Calculated properties

formula  symmetry  system  functional  remark  result
ZnTiIr2  Fm-3m  W_Ti, dopant: W, 25%  AM05  doubtful  density of states within about 0.4 eV of the Fermi level 0.565 states/eV per atom
Mg3ZnO4  Pmm2  biaxially strained by +0.75% in the (010) plane, i.e. {0001} in hexagonal notation  r2SCAN0  -  calculated widest gap near the Fermi level 4.583 eV; calculated gap between filled and empty levels 4.583 eV
TiHf2S6  -  sheet  PBEsol  -  lattice constant a 3.529 Å; lattice constant b 9.299 Å; mean distance to the nearest neighbour 2.462 Å; height between the outermost atoms 2.940 Å; mean distance from Ti to its 6 nearest neighbours 2.432 Å
CdHgTe2  P-4m2  -  LDA  -  highest zone-centre vibration of the computed cell 155.0 cm⁻¹
SnGe2Si2  Cm  -  LDA  -  density of states within about 0.4 eV of the Fermi level 0.102 states/eV per atom
ZrVP  Pnma  (001) facet, 15.6 Å thick layer  LDA  -  work function 3.58 eV
TaSiC2  P3m1  -  PBE  -  elastic Debye temperature 516.0 K
Sc3AlInN5  Imm2  -  LDA  -  calculated band gap 0.72 eV